Computed values

LAK + Landauer transport run on H at the Σ7 (111) twist grain boundary in fcc Cu, interstitial, 0.86 solute atoms per nm² (remark: the same calculation in r2SCAN missed its lab check on pure metals' clean boundaries; the solute changed the boundary's structure; may not be converged) finished: solute-induced increase in specific grain boundary resistance = 0.005 fΩ m², area-normalized resistance = 0.110 fΩ m², mean electron reflection probability = 10.9 %, G/A (Landauer) = 0.9939 ×10¹⁵ S/m²
PBEsol + Landauer transport run on Sn substituting for Cu at the Σ5 (310)[001] symmetric tilt grain boundary in θ-CuAl2, 2.2 solute atoms per nm² (remark: the same calculation in r2SCAN missed its lab check on pure metals' clean boundaries; may include another fault beside the boundary; the solute changed the boundary's structure; may not be converged) finished: solute-induced increase in specific grain boundary resistance = 0.149 fΩ m², area-normalized resistance = 0.596 fΩ m², mean electron reflection probability = 36.3 %, G/A (Landauer) = 0.6093 ×10¹⁵ S/m²
PBEsol + Landauer transport run on Cu_Sc substitutional defect at the Σ3 (112)/[1-10] symmetric tilt GB in L1₂ Al₃Sc, solute coverage of 1.22 nm⁻² (remark: the same calculation in r2SCAN missed its lab check on pure metals' clean boundaries; the solute changed the boundary's structure; may not be converged) finished: solute-induced increase in specific grain boundary resistance = -0.040 fΩ m², area-normalized resistance = 1.70 fΩ m², mean electron reflection probability = 48.9 %, G/A (Landauer) = 0.2884 ×10¹⁵ S/m²
PBEsol + Landauer transport run on Mg in fcc Rh (at the Σ3 (111)[1-10] coherent twin STGB), replacing Rh, 1.33 solute atoms per nm² (remark: the same calculation in r2SCAN missed its lab check on pure metals' clean boundaries; may not be converged) finished: solute-induced increase in specific grain boundary resistance = 0.0784 fΩ m², area-normalized resistance = 0.156 fΩ m², mean electron reflection probability = 25.6 %, G/A (Landauer) = 1.638 ×10¹⁵ S/m²
LAK + Landauer transport run on W at the grain boundary of a Σ5 (001) twist bicrystal of fcc Ir, replacing Ir, 1.35 solute atoms per nm² (remark: the same calculation in r2SCAN missed its lab check on pure metals' clean boundaries; may not be converged) finished: solute-induced increase in specific grain boundary resistance = 0.065 fΩ m², area-normalized resistance = 0.688 fΩ m², mean electron reflection probability = 57.8 %, G/A (Landauer) = 0.8402 ×10¹⁵ S/m²
r²SCAN + Landauer transport run on B at the Σ5 (210)[001] symmetric tilt grain boundary in bcc W, substituting for W, 1.11 solute atoms per nm² (remark: this method missed its lab check on pure metals' clean boundaries; the solute changed the boundary's structure; the functionals differ widely on the added resistance; may not be converged) finished: solute-induced increase in specific grain boundary resistance = -0.070 fΩ m², area-normalized resistance = 1.35 fΩ m², mean electron reflection probability = 53.4 %, G/A (Landauer) = 0.3971 ×10¹⁵ S/m²
LAK + Landauer transport run on Al substituting for Co at the Σ9 (221)[1-10] symmetric tilt grain boundary of fluorite CoSi₂, solute coverage of 2.36 nm⁻² (remark: the same calculation in r2SCAN missed its lab check on pure metals' clean boundaries; may not be converged) finished: solute-induced increase in specific grain boundary resistance = -0.030 fΩ m², area-normalized resistance = 2.03 fΩ m², mean electron reflection probability = 62.1 %, G/A (Landauer) = 0.3060 ×10¹⁵ S/m²
LDA + Landauer transport run on Mn-decorated Σ9 [1-10] (221) symmetrical tilt GB in CsCl-type NiAl (Mn on Al sites), solute coverage of 4.06 nm⁻² (remark: the same calculation in r2SCAN missed its lab check on pure metals' clean boundaries; a lower structure may exist; the functionals differ widely on the added resistance; what a magnetic solute adds depends strongly on the functional; may not be converged) finished: solute-induced increase in specific grain boundary resistance = 0.17 fΩ m², area-normalized resistance = 1.21 fΩ m², mean electron reflection probability = 56.3 %, G/A (Landauer) = 0.4665 ×10¹⁵ S/m²
r²SCAN + Landauer transport run on Ag substituting for Ti at the (113) twin boundary in C54 TiSi2, 1.4 solute atoms per nm², with a the shortest axis and c the longest (remark: this method missed its lab check on pure metals' clean boundaries; may not be converged) finished: solute-induced increase in specific grain boundary resistance = 0.34 fΩ m², area-normalized resistance = 2.01 fΩ m², mean electron reflection probability = 54.7 %, G/A (Landauer) = 0.2722 ×10¹⁵ S/m²